DFT results

At the PBEsol on HSE06 geometries level, Mg on Ga's site next to P on N's site in wurtzite GaN (space group P63mc) (charge 0, spin 1/2, about C3v symmetry, nucleus: Ga with 4 N at 1.93 to 1.98 Å, 4.92 Å from the atom with the most spin, mean of 3 alike) (remark: rough, as it's sensitive to the k-mesh; the isotropic part lacks core polarization) shows a gallium-69 contact hyperfine constant of -3.66 MHz and an axial hyperfine coupling constant b of ⁶⁹Ga (with A∥ = a + 2b) of 3.58 MHz.

At the DD-PBE0 on HSE06 geometries level, a pair made of a carbon-for-oxygen substitution and a lithium-for-gallium substitution in beta-Ga2O3 (charge +1, spin 1/2, on the Ga site with 6 O at a mean 2.00 Å and the O site with 4 Ga at a mean 2.01 Å, about Cs symmetry, nucleus: Ga with 5 O at 1.91 to 2.00 Å, 3.41 Å from the atom with the most spin, mean of 2 alike) (remark: this charge is never the stable one; the isotropic part lacks core polarization) shows a gallium-69 contact hyperfine constant of 20.3 MHz and an axial hyperfine coupling constant b of ⁶⁹Ga (with A∥ = a + 2b) of 1.52 MHz.